Al₂Si₂SO₅ (space group #8) | PBEsol (remark: doubtful) | mean electron effective mass 1.27 electron masses
MgTiF6 (space group Fm-3m) | LDA (remark: doubtful) | mean electron effective mass 5.26 electron masses
ScWN3 (space group Ama2) | PBEsol | mean electron effective mass 0.96 electron masses
sodium antimony hexafluoride (NaSbF₆) (space group #148), in the NaBiF₆ lattice | PBEsol | mean electron effective mass 0.95 electron masses